Calculated properties

compound, symmetry, system, functional, remark, result
CaZrCu2, P4/mmm, "neutral Cu vacancy, 32-atom cell", r²SCAN+SOC, -, density of states within about 0.4 eV of the Fermi level 0.782 states/eV per atom
Ni₆AgIn₄Bi, "Imm2, orthorhombic", "Au incorporated on the Ni sublattice (Au_Ni) (site 1 of 2), substituted fraction x = 1/18", optB86b-vdW, -, density of states within about 0.4 eV of the Fermi level 0.542 states/eV per atom
LaNiSiN, "P4/nmm, tetragonal", "neutral missing La atom (v_La), supercell size: 32 atoms", r²SCAN, -, density of states within about 0.4 eV of the Fermi level 0.424 states/eV per atom
V₁₂ZnHg₃N₂, "I4mm, tetragonal", -, r²SCAN, -, density of states within about 0.4 eV of the Fermi level 0.837 states/eV per atom; energy of mixing from V6Zn2N and V6Hg2N in the P4/mmm structure -4.763 meV/atom
La₄PtPd₃, "Pmm2, orthorhombic", "neutral missing La atom (v_La) (next to 3 Pd and 4 Pt), supercell size: 32 atoms", HSEsol, -, density of states within about 0.4 eV of the Fermi level 0.608 states/eV per atom
Ba₂FeTaO₆, "P4/mmm, tetragonal", "neutral missing O atom (v_O) (next to 2 Fe), supercell size: 30 atoms", HSE06, not the ground state, density of states within about 0.4 eV of the Fermi level 0.056 states/eV per atom; spin polarisation near the Fermi level -80.16 %; net spin moment of the cell 13.03 μB; largest spin moment on one atom 3.908 μB
CuSn₂Sb₃, "Cc, monoclinic", "Ga incorporated on the Sn sublattice (Ga_Sn) (site 2 of 2), substituted fraction x = 1/12", PBEsol, -, density of states within about 0.4 eV of the Fermi level 0.191 states/eV per atom
Ta₂Nb₄C₃, "Cm, monoclinic", "Mo incorporated on the Nb sublattice (Mo_Nb) (site 4 of 4), substituted fraction x = 1/12", HSE03, -, density of states within about 0.4 eV of the Fermi level 0.283 states/eV per atom
CuTeSe, P213, -, PBEsol+SOC, -, density of states within about 0.4 eV of the Fermi level 0.607 states/eV per atom
Cd₄SnS₅, "I4/mmm, tetragonal", "neutral missing Cd atom (v_Cd) (site 2 of 2), supercell size: 50 atoms", r²SCAN, -, density of states within about 0.4 eV of the Fermi level 0.111 states/eV per atom
Nb₇Mo, "P4/mmm, tetragonal", "neutral missing Nb atom (v_Nb) (site 2 of 4), supercell size: 32 atoms", mBEEF, -, density of states within about 0.4 eV of the Fermi level 1.212 states/eV per atom
Sc₅Pd₂Au, "I4/mcm, tetragonal", "neutral missing Sc atom (v_Sc) (12-fold site), supercell size: 32 atoms", HSE06, -, density of states within about 0.4 eV of the Fermi level 0.757 states/eV per atom
cubic BaFeO₃, "Pm3̄m, cubic", "Cr incorporated on the Fe sublattice (Cr_Fe), substituted fraction x = 1/7", r²SCAN, -, density of states within about 0.4 eV of the Fermi level 0.088 states/eV per atom; spin polarisation near the Fermi level 55.99 %; net spin moment of the cell 26 μB; largest spin moment on one atom 3.797 μB
CaRhN, "P4₂/mmc, tetragonal", "neutral interstitial C atom (Cᵢ), supercell size: 24 atoms", HSE06, -, density of states within about 0.4 eV of the Fermi level 0.303 states/eV per atom
WTi₃C₄, "I4/mmm, tetragonal", "vanadium incorporated on the W sublattice, substituted fraction x = 1/4", PBEsol, -, density of states within about 0.4 eV of the Fermi level 0.303 states/eV per atom
A15 V₃Ge, -, "Mo incorporated on the vanadium sublattice (Mo_V), Mo doping level: 8.33%", PBEsol, -, density of states within about 0.4 eV of the Fermi level 1.187 states/eV per atom